Calculated properties

Al2In4AsP5 (P3m1) by PET-MAD-S 1.6 (machine-learned potential) -> average volume per atom 24.3 Å3/atom
Ta4Zr4SiGe3 (I4mm) by GGA-PBEsol -> formation energy per atom -0.71 eV per atom
AlLuMgO4 (Imma) by MACE-MPA-0 (machine-learned potential) (remark: without LO-TO splitting) -> top zone-centre optical mode 648 cm⁻¹
GaIn6NAs6 (R3m) by HSE06 (remark: doubtful: it includes the strain energy of another functional's geometry) -> formation energy per atom -0.12 eV per atom